First-principles data

| Crystal | Functional | Remark | Result |
|---|---|---|---|
| Cu diffusion along the (11-22)[1-100] symmetric tilt grain boundary in hcp Ru | r2SCAN | this method missed its lab check | energy of Cu in the substitutional position above its ground-state configuration there 0.00 eV; energy of the Cu–vacancy pair on the Ru lattice sites above the Cu ground-state configuration there 2.15 eV |
| Cu diffusion in bulk Ir | RPBE | the same calculation in r2SCAN missed its lab check | energy of Cu in the substitutional position above its ground-state configuration there 0.00 eV; energy of the Cu–vacancy pair on the Ir lattice sites above the Cu ground-state configuration there 1.57 eV |